First-principles data

W5S7Se3 (Cm), 2D sheet, 2 ML by TM (remark: doubtful) → electron affinity χ 3.67 eV
potassium hexabromoosmate (K2OsBr6) (C2/m), (110) face, film 17.6 angstroms in thickness by HSE06 → electron affinity χ 4.80 eV
La3NOS2(100) surface (C2/m), film 7.8 angstroms in thickness by r²SCAN+D3(BJ) → electron affinity χ 2.07 eV
LuTeH(11-20) surface (P-6m2), film 3.9 angstroms in thickness by HISS → electron affinity χ 4.62 eV
ZnHfN2 (P3m1), (11-20) surface, 9.7 Å film by vdW-DF2 → electron affinity χ 2.17 eV
Ge2STe (Pmc21), 2D sheet, 4 ML by SG4 (remark: doubtful) → electron affinity χ 3.48 eV
ScSb3Se4Te2, 2D sheet by LAK (remark: doubtful) → electron affinity χ 4.58 eV
PdCsTe(010) surface (C2/m), film 6.9 angstroms in thickness by HSE06 → electron affinity χ 2.98 eV
Si2CGe (Fmm2), (110) surface, 9.7 Å film by r2SCAN → electron affinity χ 4.45 eV
lead titanate (PbTiO3) (C2/m), (010) face, film 3.8 angstroms in thickness by r²SCAN+rVV10 → electron affinity χ 2.49 eV
Cs5H4Br(100) surface (C2/m), film 13.2 angstroms in thickness by r²SCAN+D3(BJ) → electron affinity χ 0.34 eV
Cs2MgBr4 (I4/mmm), (100) surface, 13.4 Å film by PBEsol → electron affinity χ 2.17 eV
CuCsSe(100) surface (Cmcm), film 5.4 angstroms in thickness by LDA → electron affinity χ 1.15 eV
LiPoO2Br(010) surface (P21/m), film 8.2 angstroms in thickness by r2SCAN → electron affinity χ 3.48 eV
SrCaCr2O8 (I-4m2), (100) surface, 3.7 Å film by PBEsol+U → electron affinity χ 3.67 eV
LiH2N (C2/c), 2D sheet, 3 ML by optB88-vdW → electron affinity χ 1.76 eV
ZnCd4S3Se2(010) surface (Cm), film 8.2 angstroms in thickness by PBEsol → electron affinity χ 4.24 eV
GaMgAs(100) surface (C2), film 14.8 angstroms in thickness by MVS → electron affinity χ 4.12 eV
MnLaSbO6(11-20) surface (P312), film 7.7 angstroms in thickness by vdW-DF-cx → electron affinity χ 4.64 eV
Ge6SnSe8, neutral Se monovacancy (V_Se) (next to 2 Ge and 1 Sn) in a sheet, simulation box of 30 atoms by PBEsol → electron affinity χ 4.49 eV
MgHN(110) surface (Ama2), film 8.8 angstroms in thickness by WC → electron affinity χ 2.44 eV
C3NH5Br, 2D sheet by GAM → electron affinity χ 3.02 eV
Be2H3BO5 (P1), 2D sheet, layer number N = 1 by rVV10 (remark: doubtful) → electron affinity χ 1.23 eV
Bi2ZnCaBa(100) surface (Cmc21), film 4.8 angstroms in thickness by r2SCAN → electron affinity χ 2.24 eV
PbNiTh(110) surface (F-43m), film 13.9 angstroms in thickness by r²SCAN+rVV10 → electron affinity χ 3.49 eV
hexagonal lithium iodate(10-10) surface, film 9.4 angstroms in thickness by vdW-DF-C09 → electron affinity χ 2.63 eV
HfSnO4 (P2/c), (001) surface, 10.5 Å film by r²SCAN+D3(BJ) → electron affinity χ 4.03 eV
hafnium silicate (HfSiO4) (I41/amd), (110) face, film 9.3 angstroms in thickness by vdW-DF-C09 → electron affinity χ 3.41 eV
HgZnTe2 (I-42d), (110) surface, 11.1 Å film by PBEsol → electron affinity χ 4.03 eV
Li6AsSb(11-20) surface (P-6m2), film 6.7 angstroms in thickness by PBEsol → electron affinity χ 3.30 eV
Cd2OTe(110) surface (I-42d), film 4.1 angstroms in thickness by N12-SX (remark: doubtful: this k-mesh is coarse for a metal) → electron affinity χ 3.21 eV
Al2GaIn2Sb5(100) surface (I-4m2), film 4.5 angstroms in thickness by HSE06 → electron affinity χ 3.71 eV